Simulation summary

ordered MgTe0.8S0.2 in I-4m2, No. 119, gap: G0W0, wavelength: 589, thickness: 500 / r2SCAN with independent particles and G0W0's gap, at long wavelengths / long-wave refractive index by independent particles 2.12 / long-wave birefringence by independent particles 0.019
Li4BiFeTe2O12(110) in P1, No. 1 / DFT (r2SCAN) (remark: may be polar) / surface energy 1.01 J/m²
CdAlAsSe in R3m / DFT (r2SCAN) / formation energy -0.68 eV per atom
Y2B3C2 in Cmmm, No. 65 / DFT (r2SCAN) / width of the hyperbolic range of photon energy 0.00 eV / chroma C* 7 / lightness L* 63 / redness a* 6 / yellowness b* 4 / least plasma energy over polarisations 4.14 eV
Fe2Al9(011) in P2_1/c, No. 14 / DFT (r2SCAN) / surface energy 1.43 J/m²
Sc5HfN5 in C2/m, No. 12 / DFT (r2SCAN) / density 5.71 g/cm³ / energy above competing phases 28 meV/atom / cohesive energy 6.56 eV/atom / states at Fermi level 0.28 per eV per atom
ZnAl5O8(211) in F-43m, No. 216 / DFT-PBEsol / surface energy 0.34 J/m²
AgCuHgSnS4 in I-4, No. 82 / DFT (r2SCAN) / bulk modulus 64 GPa